Simulation summary

amorphous Al2O3 with 7.2 F per nm², bis(ethylcyclopentadienyl)ruthenium adsorbed on a full inhibitor layer of (dimethylamino)trimethylsilane (bound by SiMe3(NMe2) → SiMe3(NMe2)*; 0.9 per nm²), 1.11 nm² cell | r²SCAN+rVV10 (remark: crowded by its periodic images; one patch of a glass that a learned potential made; the slab has a lower form) | shortest distance from the molecule's H to the surface's F 2.26 Å | precursor Ru height relative to the top of the undisturbed layer (highest heavy atom) -1.1 Å | Bader net charge of the adsorbate 0.03 e
TiN(100) (clean surface), H2 adsorbed on a full inhibitor layer of CF3COOH (bound by CF3COOH → C2O2F3* + ½ H2; 5.6 per nm²), supercell area of 1.78 nm² | r²SCAN+rVV10 | shortest distance from the molecule's H to the surface's F 2.91 Å | Bader net charge of the adsorbate 0.01 e
a-HfO$_2$ (F coverage: 6.7 nm⁻²), bis(ethylcyclopentadienyl)ruthenium adsorbed on a full inhibitor layer of aniline (bound by aniline → aniline*; 3.3 per nm²), less one molecule per cell,, supercell area of 1.19 nm² | r²SCAN+rVV10 (remark: one patch of a glass that a learned potential made; the slab has a lower form) | shortest distance from the molecule's H to the surface's F 2.20 Å | precursor Ru height relative to the top of the undisturbed layer (highest heavy atom) 0.1 Å | Bader net charge of the adsorbate 0.03 e